First-principles data

- rhombohedral CuGa₄Ir₂Sr (space group R3̄m), (112̄0) face, 6.3 Å film: r2SCAN meta-GGA calculated bandgap energy 0.00 eV
- In2AlP3 (space group Pm), Ge substituting for Al (site 2 of 2), 1 in 4: HSE06 hybrid DFT calculated width of the largest electronic gap close to EF 0.866 eV, calculated gap between the highest occupied and lowest unoccupied levels 0.000 eV
- TiPd2 (space group I4/mmm): r2SCAN+SOC density of electronic states g(E) within roughly 0.4 eV on either side of the Fermi level 0.595 states/eV per atom
- monoclinic Al₆As₅P (space group C2), (100) face, 17.9 Å film: HISS electron affinity (EA) 4.25 eV
- hexagonal Fe₃GeTe₂ (space group P6₃/mmc), 2D sheet, 1 layer: PBEsol+DMFT largest persistent d-electron local moment in the paramagnet 1.883 Bohr magnetons, highest instantaneous on-site magnetic moment of the d electrons 2.382 Bohr magnetons, quasi-particle mass in units of the bare band mass 3.486
- tetragonal Pd₄Ti₃ (space group I4/mmm): DFT (PBEsol) (remark: doubtful: the cell is unstable against strain in DFT) C11 172.0 GPa, C12 187.7 GPa, C13 142.5 GPa, C33 235.7 GPa, C44 81.57 GPa
- La3Ru2Zn9 (space group C2/m), neutral Ru-on-La antisite (17-fold site), 28-atom cell, from the pure elements: DFT (PBEsol) E_form 2.95 eV
- MgGaAlSe2Te2 (space group P1), Bi substituting for Se (site 1 of 2), 1 in 10: HSE06 hybrid DFT energy of substitution 2.56 eV
- monoclinic HfS₂Te₂Zr (space group P2/m), 2D sheet, 1 layer: r2SCAN+D3(BJ)-ATM cleaving energy 0.28 J m⁻²
- cubic Cu₂GaZr (space group Fm3̄m): r2SCAN+SOC density of electronic states g(E) within roughly 0.2 eV on either side of the Fermi level 0.279 states/eV per atom, average Fermi velocity 7.944 10⁵ m/s
- trigonal CuMgP₂Y (space group P3m1): DFT (PBEsol) G_VRH 50.02 GPa, modulus of elasticity (Hill average) 124.7 GPa, C11 176.6 GPa, C12 51.61 GPa, C13 51.90 GPa
- monoclinic Ge₇SSe₂Te₄ (space group Cm), Bi-on-Te substitution (Bi_Te) (site 2 of 4), 1 in 12: rMS-RPBEl calculated width of the largest electronic gap close to EF 0.282 eV, calculated gap between the highest occupied and lowest unoccupied levels 0.000 eV
- rock-salt GaTe (space group Fm3̄m), (110) face, 8.2 Å film: DFT (PBEsol) calculated bandgap energy 0.00 eV; vs experiment: bulk GaTe (monoclinic, C2/m): band gap 1.7 eV
- Mg2Cd3Te5 (space group I-4m2): r2SCAN meta-GGA average volume per atom 34.6 Å³ per atom
- trigonal GeILa (space group P3̄m1), 2D sheet, 1 layer: r2SCAN+D3(BJ) (remark: doubtful) density of electronic states g(E) within roughly 0.2 eV on either side of the Fermi level 0.298 states/eV per atom
- TiPtNi3Al5 (space group P1): r2SCAN meta-GGA lattice parameter along the a axis 3.887 angstrom, unit cell dimension b 5.278 angstrom, lattice constant c 7.081 angstrom
- rhombohedral Pb₃SSn₂Te₄ (space group R3m): PET-OMat-S (machine-learned potential) average volume per atom 32.8 Å³ per atom
- monoclinic Mo₃Se₂Te₆W (space group Cm), neutral Se-on-Te antisite defect (Se_Te) (site 1 of 6), 24-atom cell, from the pure elements: rVV10 E_form -0.58 eV
- RuCoNi2 (space group R-3m): PET-OMat-S (machine-learned potential) lowest Γ-point phonon frequency excluding acoustic modes (imaginary reported as negative) 101.8 cm^-1
- Zr3RhGa5 (space group P-62m), (10-10) surface, 5.7 Å film: HISS density of electronic states g(E) within roughly 0.2 eV on either side of the Fermi level 0.475 states/eV per atom
- MgFeC2O6 (space group R-3), Al substituting for Fe, 1 in 4: AM05 density of electronic states g(E) within roughly 0.4 eV on either side of the Fermi level 0.305 states/eV per atom, degree of spin polarisation around EF -100 %, total spin moment per cell 11 Bohr magnetons, largest single-site spin moment (m_max) 3.359 Bohr magnetons
- tetragonal Nb₂Rh₉Zn (space group P4/mmm): DFT (PBEsol) density of electronic states g(E) within roughly 0.4 eV on either side of the Fermi level 0.859 states/eV per atom
- Cu3Au-type Ir₃Ta: sX-LDA density of electronic states g(E) within roughly 0.2 eV on either side of the Fermi level 0.288 states/eV per atom, average Fermi velocity 8.101 10⁵ m/s
- tetragonal FeGeHf (space group I4/mmm), (001) face, 6.6 Å film: r2SCAN meta-GGA average nearest-neighbor distance 2.643 angstrom, film thickness (nucleus to nucleus) 4.159 angstrom, shortest interatomic distance 2.638 angstrom
- orthorhombic CuO₃Sr₂ (space group Immm): MS-PBEl (remark: doubtful: it includes the strain energy of another functional's geometry) formation energy from the elements -2.03 eV per atom
- TlSbSe2 (space group P1), As substituting for Se (site 2 of 4), 1 in 24: DFT-LDA (remark: doubtful: the moment doesn't fit the electron count, so bands are partly filled on this k-mesh) total spin moment per cell 0.866 Bohr magnetons, largest single-site spin moment (m_max) 0.406 Bohr magnetons
- orthorhombic BiInSe₃ (space group Pnma), (010) face, 6.1 Å film: HSE06 hybrid DFT electron affinity (EA) 3.72 eV
- KLaFe2O6 (space group P4/mmm), neutral K-on-La antisite, 40-atom cell, from the pure elements: r2SCAN+rVV10 E_form 7.90 eV
- hexagonal AlCuZr (space group P6̄m2), neutral B interstitial (Bᵢ), 36-atom cell, from the pure elements: DFT (PBEsol) E_form 0.10 eV
- Ti3Ru (space group Fm-3m), (110) surface, 6.6 Å film: PBEsol+DMFT largest persistent d-electron local moment in the paramagnet 0.806 Bohr magnetons, highest instantaneous on-site magnetic moment of the d electrons 1.837 Bohr magnetons, quasi-particle mass in units of the bare band mass 1.453
- tetragonal INU (space group P4/nmm): r2SCAN+D3(BJ) (remark: doubtful) density of electronic states g(E) within roughly 0.2 eV on either side of the Fermi level 0.559 states/eV per atom, degree of spin polarisation around EF 100 %
- YH2Cl (space group P6/mmm), (11-20) surface, 11.4 Å film: PET-MAD-S 1.6 (machine-learned potential) surface formation energy 0.52 J m⁻²